compound; symmetry; system; theory; remark; result
InGa2AlAs4; I-42m; Ge_Ga, 1 in 10; DFT-PBEsol; -; substitution energy 1.22 eV
ZrTi4NbN6; P3m1; neutral N vacancy (site 3 of 6), 48-atom cell, from the pure elements; r2SCAN+SOC; doubtful: the cells may differ in a second way, such as a distortion that only some of them made, so their differences needn't come from the stated change; E_form 3.03 eV
Ca2WO5; C2; -; mBEEF; -; harmonic mean of the directional hole effective masses 2.679 m₀
Ge2Sb4STe7; Pm; neutral V_Sb (site 1 of 4), 28-atom cell, from the pure elements; DFT-r2SCAN; doubtful: it includes the strain energy of another functional's geometry; E_form 0.88 eV